According to r²SCAN+rVV10, vanadium-site tungsten (W(V)) in Ti3VC2P2 in P3m1, #156 (1 out of 4) has a DOS near EF (about ±0.4 eV) of 0.372 states/eV per atom.
According to DFT-r2SCAN, silicon-site bismuth (Bi(Si)) in Mn5Si3-type Y5Si3 (1 out of 12) has an a-axis length of 8.510 Å, a c-axis lattice parameter of 6.401 Å, a mean distance between the dopant and its 11 nearest neighbours of 3.301 Å and a relative change in mean atomic volume of 1.381 %.
At the DFT-HSE06 level, Zn3S2Se in I-4m2, #119 shows a calculated widest DOS gap near the Fermi level EF of 2.844 eV and a calculated energy separation between the highest filled and lowest empty states of 2.844 eV.
According to DFT-PBEsol, the (10-10) surface of CoNiAs in P-62m (20.8 Å film) has a DOS near EF (about ±0.2 eV) of 0.835 states/eV per atom.
At the r²SCAN+rVV10 level, TiCr2TeS5 in Cm, #8 (remark: doubtful: it includes the strain energy of another functional's geometry) shows a mixing energy relative to TiCr2Te6 and TiCr2S6 in the C2/m structure of -28.37 meV per atom.
At the DFT-r2SCAN level, Zn substituting for Au in LaAuO in P4/nmm (1 in 16) shows an a-axis length of 4.049 Å, a c-axis lattice parameter of 7.568 Å, a mean distance between the dopant and its 9 nearest neighbours of 3.203 Å and a relative change in mean atomic volume of 0.026 %.
At the r²SCAN+D4 level, Te substituting for Se (site 1 of 2) in Ba4SSe3 in Pmmm (16.7% Te) shows a calculated widest DOS gap near the Fermi level EF of 2.257 eV and a calculated energy separation between the highest filled and lowest empty states of 2.257 eV.
At the DFT-HSE06 level, the MoCo2 (001) surface in Cmcm, #63 (film 4.1 angstroms in thickness) shows a calculated Eg of 0.00 eV.